Simulation summary

* MoSTe (R3m, no. 160), -2.4% (0001) biaxial strain: optB88-vdW lowest zone-centre optic mode frequency (negative when imaginary) 157.7 cm-1
* tungsten molybdenum sulfide (WMoS4), two-dimensional crystal, uniaxially strained in-plane by +6%, normal to a shortest lattice vector: GFN1-xTB (tight binding) lowest zone-centre optic mode frequency (negative when imaginary) 110.6 cm-1